Be2Hf (P6/mmm, No. 191) by r²SCAN+rVV10 → crystal density 8.37 g/cc, cohesive energy per atom 5.01 eV per atom, electronic density of states at the Fermi level N(EF) 0.491 per eV per atom; vs measured: density 8.322 g/cm³ (X-ray density)
Au2PtRa2 (Cmcm, No. 63) by r2SCAN meta-GGA → crystal density 11.20 g/cc, energy relative to competing phases 36 meV/atom, cohesive energy per atom 3.81 eV per atom, electronic density of states at the Fermi level N(EF) 0.27 per eV per atom
B2NbO6Rb (Pc, No. 7) by r2SCAN meta-GGA → crystal density 3.54 g/cc, cohesive energy per atom 6.36 eV per atom
BC16Ga15V48 (Amm2, No. 38), without spin polarization by r2SCAN meta-GGA → crystal density 6.47 g/cc, cohesive energy per atom 5.42 eV per atom, electronic density of states at the Fermi level N(EF) 0.556 per eV per atom